Simulation summary

[r²SCAN+rVV10] WSeS (space group Pnma): mass density = 8.35 g/cm^3, formation energy with respect to competing phases = 2 meV per atom, E_coh = 5.49 eV atom⁻¹
[PBE] LuOCl (space group R-3m): mass density = 6.08 g/cm^3, formation energy with respect to competing phases = -78 meV per atom, E_coh = 5.96 eV atom⁻¹
[r²SCAN] tetragonal barium strontium oxide (BaSrO2) (space group P4/mmm): mass density = 5.51 g/cm^3, formation energy with respect to competing phases = 28 meV per atom, E_coh = 5.22 eV atom⁻¹
[r²SCAN] cubic ZrTiBe4 intermetallic (space group F-43m): mass density = 3.96 g/cm^3, formation energy with respect to competing phases = 54 meV per atom, E_coh = 4.44 eV atom⁻¹, D(EF) = 0.38 per eV per atom
[r²SCAN+rVV10] orthorhombic magnesium cadmium sulfide (MgCdS2) (space group Pna21): mass density = 3.52 g/cm^3, formation energy with respect to competing phases = 25 meV per atom, E_coh = 3.54 eV atom⁻¹
[PBE] monoclinic tantalum copper silicide (Ta5Cu3Si5) (space group Cm): mass density = 10.85 g/cm^3, formation energy with respect to competing phases = 113 meV per atom, E_coh = 6.04 eV atom⁻¹, D(EF) = 0.39 per eV per atom
[r²SCAN] monoclinic radium copper beryllium oxide (Ra3CuBeO5) (space group P21/m): mass density = 7.16 g/cm^3, formation energy with respect to competing phases = 17 meV per atom, E_coh = 4.93 eV atom⁻¹
[PBE] orthorhombic CaAuSn intermetallic (space group Imm2): mass density = 8.01 g/cm^3, formation energy with respect to competing phases = 8 meV per atom, E_coh = 3.44 eV atom⁻¹, D(EF) = 0.37 per eV per atom
[r²SCAN+rVV10] rhombohedral lead fluoride (PbF3) (space group R-3): mass density = 6.47 g/cm^3, E_coh = 3.74 eV atom⁻¹
[r²SCAN+rVV10] hexagonal cesium niobium technetium telluride (Cs2Nb3Tc3Te6) (space group P-6): mass density = 6.45 g/cm^3, formation energy with respect to competing phases = -59 meV per atom, E_coh = 4.77 eV atom⁻¹
[r²SCAN] orthorhombic SrZn intermetallic (space group Cmcm): mass density = 4.06 g/cm^3, formation energy with respect to competing phases = -10 meV per atom, E_coh = 1.83 eV atom⁻¹, D(EF) = 0.81 per eV per atom
[r²SCAN+rVV10] orthorhombic sodium gadolinium chloride (Na2GdCl5) (space group Pnma): mass density = 3.43 g/cm^3, formation energy with respect to competing phases = 8 meV per atom, E_coh = 4.05 eV atom⁻¹
[r²SCAN] YFeB4 (space group Cmmm), no spin: mass density = 5.53 g/cm^3, E_coh = 6.16 eV atom⁻¹, D(EF) = 0.218 per eV per atom
[r²SCAN+rVV10] CeAcF6 (space group P21/m): mass density = 6.99 g/cm^3, formation energy with respect to competing phases = 22 meV per atom, E_coh = 6.21 eV atom⁻¹
[r²SCAN] RhPtGe (space group Pnma): mass density = 14.07 g/cm^3, E_coh = 5.44 eV atom⁻¹, D(EF) = 0.49 per eV per atom
[r²SCAN] cubic manganese rhodium phosphide (MnRhP) (space group F-43m): mass density = 6.86 g/cm^3, formation energy with respect to competing phases = 281 meV per atom, E_coh = 4.49 eV atom⁻¹, D(EF) = 0.47 per eV per atom